First-principles data

We ran hybrid DFT (HSE06) on a (1 1 0)-oriented surface of ordered CaS₀.₈Se₀.₂ (C2/m, #12) (d_slab = 7.6 Å) and found that its ionization potential is 5.17 eV.